DFT results

crystal, case, functional, remark, result
fluorine-functionalized amorphous HfO2 at a coverage of 6.7 F/nm², "MoCl5 adsorbed on a full inhibitor layer of butanethiol (bound by BuSH + F* → C4H9S* + HF; 4.2 per nm²), in-plane cell area 1.19 nm²", transition-state theory on HSE06-D3(BJ)//r²SCAN+rVV10, not checked against measurements; one patch of a glass that a learned potential made; the slab has a lower form; with estimated vibrations, Arrhenius desorption activation energy of the intact molecule at 400 °C 0.65 eV; log10 of the rate constant for non-dissociative desorption in s⁻¹ at 250 °C 10.2; log10 of the rate constant for non-dissociative desorption in s⁻¹ at 400 °C 11.7; log10 of the rate constant for non-dissociative desorption in s⁻¹ at 550 °C 12.5
"Cu (111), bare", "reaction [C6H6N]* + TiI4 → I* + [C6H6N]TiI3 at a full inhibitor layer of aniline (bound by aniline → C6H6N* + ½ H2; 5.4 per nm²), less one molecule per cell,, A = 1.48 nm², P = 10 Pa", transition-state theory on r²SCAN+rVV10, "not checked against measurements; a lower path may exist; from a constrained structure, not a true saddle; the final products' energy is unknown; with estimated vibrations", "log10 of the site-normalized net reaction rate in s⁻¹ at 250 °C, with competing channels neglected -19.5; log10 of the site-normalized net reaction rate in s⁻¹ at 400 °C, with competing channels neglected -15.3; log10 of the site-normalized net reaction rate in s⁻¹ at 550 °C, with competing channels neglected -12.6"
bare Ru(0001), "reaction Ru(acac)3 → C15H20O6Ru* + H* (by C-H scission; Ru(acac)3 = tris(acetylacetonato)ruthenium), 1.57 nm² cell", rev-vdW-DF2//r²SCAN+rVV10, not checked against measurements, reaction energy to the adsorbed products relative to the separated reactants (annealed surface) -3.70 eV
"Co (0001), bare", "trichloro(cyclopentadienyl)hafnium adsorbed, A = 0.84 nm², P = 10 Pa", transition-state theory on rev-vdW-DF2//r²SCAN+rVV10, this method missed its lab check on desorption, "base-10 logarithm of the equilibrium fractional coverage of the intact adsorbate at 250 °C, without reactions 0.0"
a-SiO2 (4.1 OH/nm²), "reaction O-H* + Mn(iPr-amd)2 → O-Mn(iPr-amd)* + HiPr-amd (Mn(iPr-amd)2 = bis(N,N'-diisopropylacetamidinato)manganese) at a full inhibitor layer of (dimethylamino)trimethylsilane (bound by SiMe3(NMe2) + H* → SiC3H9* + C2H7N; 2.8 per nm²), less one molecule per cell,, in-plane cell area 1.45 nm²", ωB97M-V//r²SCAN+rVV10, not checked against measurements; one patch of a glass that a learned potential made; the slab has a lower form, "transition-state energy referenced to the reactants at infinite separation -0.55 eV; reaction energy to the adsorbed products, relative to the separated reactants -1.41 eV; reaction energy including product desorption, relative to the separated reactants -0.37 eV"
"4H-SiC(0001), with one H on each top Si atom", "MoF6 adsorbed, 0.98 nm² cell, gas at 10 Pa", transition-state theory on rev-vdW-DF2//r²SCAN+rVV10, not checked against measurements; an electron probably moves on adsorption; on the hexagonally stacked one of this polytype's two terraces, "base-10 logarithm of the equilibrium fractional coverage of the intact adsorbate at 250 °C, without reactions -10.0"
bare TiN(100) slab, "reaction Mo(CO)6 → Mo(CO)5* + CO* at a full inhibitor layer of hexafluoroacetylacetone (enol) (bound by Hhfac → C5HO2F6* + ½ H2; 2.8 per nm²), in-plane cell area 1.78 nm²", r²SCAN+rVV10, "not checked against measurements; from a constrained structure, not a true saddle; its electronic state is in doubt", transition-state energy relative to the adsorbed state 4.74 eV
"Si0.5Ge0.5(100)-p(2×2) (bare surface, buckled dimers)", "reaction Si3H8 → SiH2(SiH3)* + SiH3*, in-plane cell area 1.22 nm²", HSE06-D3(BJ)//r²SCAN+rVV10, r2SCAN+rVV10 missed its lab check on barriers; a higher saddle may lie on the way; a lower path may exist; an unconfirmed saddle; one random arrangement of the alloy, transition-state energy relative to the adsorbed state 0.31 eV; transition-state energy referenced to the reactants at infinite separation -0.71 eV
bare cubic-phase TaN(100) with a distortion, "reaction Ru(EtCp)(dmpd) → C14H19Ru* + H* (by C-H scission, on the surface's metal atoms; Ru(EtCp)(dmpd) = (2,4-dimethylpentadienyl)(ethylcyclopentadienyl)ruthenium), in-plane cell area 1.54 nm²", RPBE//r²SCAN+rVV10, not checked against measurements; its electronic state is in doubt; other bonds change too; the ideal slab's distortion is peculiar to this cell, "reaction energy to the adsorbed products, relative to the separated reactants 0.49 eV"
"Cu2O(100) with 5.6 bridging OH per nm² (a model of copper's native oxide), carrying the product of O-H* + Ru(acac)2(CO)2 → O-Ru(acac)(CO)2* + Hacac", "reaction Ru(acac)(CO)2* + H2 → RuH(CO)2* + Hacac, in-plane cell area 1.43 nm²", optB88-vdW//r²SCAN+rVV10, not checked against measurements; a lower path may exist; the precursor's own reaction is doubtful; the reference surface relaxed to a lower form; the surface rearranged as it relaxed, transition-state energy relative to the adsorbed state 1.39 eV; transition-state energy referenced to the reactants at infinite separation 0.86 eV
disordered RuO2 adlayer on Ru(0001) with surface OH coverage of 3.8 per nm² (model of native RuOx on Ru), "reaction HfCp(OMe)3 → Hf(C5H5)(OMe)2* + OMe* (HfCp(OMe)3 = (cyclopentadienyl)trimethoxohafnium), in-plane cell area 1.57 nm²", optB88-vdW//r²SCAN+rVV10, r2SCAN+rVV10 missed its lab check on barriers; includes a change of the surface's moments; includes a rearrangement of the surface; its electronic state is in doubt; one patch of a glass that a learned potential made; the saddle may be that of another motion, transition-state energy relative to the adsorbed state 1.56 eV
amorphous MoO3 with 4.1 OH per nm² (a model of molybdenum's native oxide), "reaction [C5H4N]H* + HfCl4 → [C5H4N]HfCl3* + HCl at a full inhibitor layer of pyridine (bound by pyridine → C5H4N* + H*; 2.0 per nm²), 1.46 nm² cell", r²SCAN+rVV10, "not checked against measurements; from a constrained structure, not a true saddle; its electronic state is in doubt; one patch of a glass that a learned potential made", transition-state energy relative to the adsorbed state 2.32 eV
bare W2N(001) with the tetragonal β-Mo2N structure, "reaction MoO2Cl2 → MoO2Cl* + Cl* at a full inhibitor layer of (dimethylamino)trimethylsilane (bound by SiMe3(NMe2) → SiC5H14N* + ½ H2; 2.0 per nm²), less one molecule per cell,, in-plane cell area 1.46 nm²", optB88-vdW//r²SCAN+rVV10, not checked against measurements; its electronic state is in doubt; the slab has a lower form, "transition-state energy referenced to the reactants at infinite separation -4.43 eV; transition-state energy relative to the adsorbed state 0.74 eV; ΔETS, inhibited minus uninhibited surface, each at its best site 1.16 eV; reaction energy to the adsorbed products, relative to the separated reactants -5.41 eV"
β-Si3N4(0001) with 6.0 Cl and 6.0 NH per nm², "(cyclopentadienyl)tris(dimethylamido)hafnium adsorbed, 1.50 nm² cell", optB88-vdW//r²SCAN+rVV10, not checked against measurements, "molecular adsorption energy, E(surface + molecule) − E(surface) − E(molecule) -0.80 eV"
bare W(110), "reaction HfCl4 → HfCl3* + Cl* at a full inhibitor layer of pinacolborane (bound by HBpin → BC6H12O2* + ½ H2; 2.7 per nm²), less one molecule per cell,, 1.48 nm² cell, gas at 10 Pa", transition-state theory on optB88-vdW//r²SCAN+rVV10, "not checked against measurements; the inhibitors move aside, over an unknown barrier; the product can fall back, so it assumes a further step that takes 1 s; with estimated vibrations", "log10 of the site-normalized net reaction rate in s⁻¹ at 150 °C, with competing channels neglected -2.6; log10 of the site-normalized net reaction rate in s⁻¹ at 250 °C, with competing channels neglected -2.0; log10 of the site-normalized net reaction rate in s⁻¹ at 350 °C, with competing channels neglected -1.6"
a-Al2O3 (7.2 OH/nm²), "reaction MoCl5 → MoCl4* + Cl* at a full inhibitor layer of FC6H4NH2 (bound by FC6H4NH2 + OH* → C6H5NF* + H2O; 3.6 per nm²), A = 1.11 nm², P = 10 Pa", transition-state theory on r²SCAN+rVV10, "not checked against measurements; an unconfirmed saddle; one patch of a glass that a learned potential made; the adsorbed precursor is ionized, so this holds only at about one per cell; the slab has a lower form; with estimated vibrations", "lg(A/s⁻¹) for the forward reaction of the adsorbed reactant, T = 400 °C 10.3; common logarithm of the forward reaction rate coefficient (per second, from the adsorbed state) at 400 °C 0.6"